Task: estimate the GW (G0W0@r2SCAN) result for BeZnTe2 (space group Pmc21).
Answer: calculated band gap E_g 2.7 eV

Q: What does HSE06 hybrid DFT give for OsPdSb (space group F-43m) (remark: without LO-TO splitting)?
A: The highest phonon wavenumber at q = 0 (without LO–TO splitting) is 224 cm-1.

Task: estimate the HSE03 result for CsMg4Bi3 (space group P4/mmm) (remark: without LO-TO splitting).
Answer: highest phonon wavenumber at q = 0 (without LO–TO splitting) 259 cm-1

Task: estimate the PBEsol+SOC result for NbCo5 (space group Cmmm).
Answer: electronic density of states near the Fermi level (within about 0.4 eV) 1.142 states/eV per atom, highest spin magnetic moment among all atomic sites 1.339 μ_B and maximum absolute local orbital moment 0.060 μ_B

Q: What does DFT (PBEsol) give for BaMnP (space group P4/nmm) (remark: without LO-TO splitting)?
A: The highest phonon wavenumber at q = 0 (without LO–TO splitting) is 390 cm-1.

Task: estimate the r2SCAN meta-GGA result for PtLi2Cu4 (space group I4/mmm).
Answer: mass per unit volume 8.116 g/cm³, avg. NN distance r_NN 2.478 angstrom, cell parameter a 4.957 angstrom, unit cell dimension c 7.714 angstrom and average nearest-neighbor distance at the 10-coordinate Li site 2.580 angstrom

Task: estimate the HSEsol result for HfNbC2 (space group R-3m) (+3% biaxial strain in the (11-20) plane, other dimensions held).
Answer: mean Fermi speed 7.094 10⁵ m/s

Q: What does DFT (PBEsol) give for YIrSi3 (space group I4mm)?
A: The cell parameter a is 4.155 angstrom, the unit cell dimension c is 9.738 angstrom, the mass per unit volume is 7.219 g/cm³ and the avg. NN distance r_NN is 2.475 angstrom.

Task: estimate the optB88-vdW result for Na2InGaH4 (space group Amm2) (+2.4% uniaxial strain along [001], other dimensions held).
Answer: strain energy E_s 0.910 meV atom⁻¹ and stress along the uniaxial loading direction (positive for tension) 0.924 GPa

Q: What does PET-OMat-S (machine-learned potential) give for Ni6InSb (space group P-6m2)?
A: The G_H is 55.32 GPa, the polycrystalline Young's modulus (Hill) is 148.5 GPa, the C11 is 234.9 GPa, the C12 is 121.2 GPa, the C13 is 104.6 GPa and the C33 is 282.7 GPa.

Task: estimate the AM05 result for β-tin monotelluride (-2.25% uniaxial strain along [001]) (remark: without LO-TO splitting).
Answer: highest phonon wavenumber at q = 0 (without LO–TO splitting) 53 cm-1
In the lab, unstrained SnTe (rock salt, Fm-3m) shows a zone-centre TO phonon of 3.2 meV (4 K).

Q: What does DFT (PBEsol) give for PtNi4 (space group I4/m) (-4.5% uniaxial strain along [110])?
A: The electronic density of states near the Fermi level (within about 0.2 eV) is 1.478 states/eV per atom, the spin polarization P close to the Fermi level is -70.61 %, the highest spin magnetic moment among all atomic sites is 0.677 μ_B, the strain energy E_s is 16.96 meV atom⁻¹ and the stress along the uniaxial loading direction (positive for tension) is -10.20 GPa.

Q: What does PET-MAD-S 1.6 (machine-learned potential) give for InGa2N3 (space group Imm2) (-1% biaxial strain in the (100) plane)?
A: The strain energy E_s is 2.900 meV atom⁻¹ and the avg. in-plane stress (+ = tension) is -3.690 GPa.

Task: estimate the PBEsol+DMFT result for SrCo2In2 (space group I4/mmm).
Answer: largest long-lived d-shell local moment in the paramagnetic state 0.456 μ_B, maximum short-time (τ = 0) d-shell moment 1.484 μ_B and quasiparticle mass renormalization 1.554

Task: estimate the r2SCAN meta-GGA result for Sc2RuCd2 (space group I4/mmm) (on the lattice of Sc2RuZn2) (remark: without LO-TO splitting).
Answer: highest phonon wavenumber at q = 0 (without LO–TO splitting) 340 cm-1

Task: estimate the rVV10 result for SrBi2O4 (space group C2/m) (-0.75% biaxial strain in the (100) plane).
Answer: calculated band gap E_g 2.3 eV